Calculated properties

* Y3RuIn3Ge2 (P-62m), (10-10) surface, 6.3 Å film: MS0 (remark: doubtful: it includes the strain energy of another functional's geometry) surface energy σ 1.16 J/m²
* PoSbBr (P3m1, trigonal), Sc atom occupying a Po lattice site, 1 in 9: r²SCAN+rVV10 net μ_spin per cell 1 μB, maximum spin magnetic moment on a single atom 0.096 μB
* ZnInNO (Pmc21), (010) surface, 17.4 Å film: hybrid DFT (HSE06) avg. NN distance r_NN 1.997 Å, z_max − z_min of the slab's atomic positions 15.95 Å, minimum interatomic distance 1.861 Å
* Zr₄AuGe(101) (P4/mcc, tetragonal), 8.4 Å film: DFT (LDA) vacuum work function 3.42 eV